First-principles data

La2RbCsO4 (P-6m2, hexagonal), biaxially strained by +1.5% in the (0001) plane
functional: SevenNet-0 (machine-learned potential)
energy relative to the unstrained cell: 4.745 meV/atom
mean in-plane stress, positive in tension: 2.395 GPa